Simulation summary

a-InGaZnO₄ at a low density of 5.24 g/cm³, In atom (bonded to 4 O; 3.59 Å from the defect) at an O vacancy holding one H (charge -1; as H on metal; the missing O was bonded to 2 In, 1 Ga and 1 Zn; nearest metals Zn at 1.8 Å, Ga at 1.9 Å, In at 2.0 Å, In at 2.6 Å and In at 3.8 Å) by LAK on r²SCAN geometries (remark: such values missed their lab check, which had only other elements; a learned potential made the glass; it may ionize in a larger cell; metals trap two of the electrons, and in HSE06 such forms are almost never as stable as charge +1) → ¹¹⁵In quadrupolar coupling constant C_Q 275 MHz